Simulation summary

wurtzite GaN, Si at the N position / DFT-r2SCAN / nearest-neighbor Si-N distance (charge state +3): 1.79 Å / Δr(Si) from the lattice site, q = +3: 1.82 Å